crystal; symmetry; method; result
Cs6Fe3Br14; P1; r²SCAN+U+rVV10; "mean Cs Bader volume 38.5 Å³; mean Fe Bader volume 12.5 Å³; mean Br Bader volume 41.8 Å³"
La5Y3As8; R-3m; r²SCAN+rVV10; "yttrium electric field gradient (V_zz) 0.28 ×10²¹ V/m²; EFG asymmetry parameter η at the Y site 0.10"